| crystal | space group | case | method | remark | result |
|---|---|---|---|---|---|
| Cu2O | Pn-3m | Ca on Cu's site | r²SCAN | - | Q_Bader(Ca), q = +1 1.53 e |
| N-adatom 2×2 surface of GaN(0001), covered with H | - | neutral Ca atom on Ga's site, 1.05 nm² cell | r2SCAN+rVV10 | includes a rearrangement of the surface; the polar slab has an unscreened field | Bader charge of the Ca atom (in the top atomic layer (a covered site)) 1.49 e |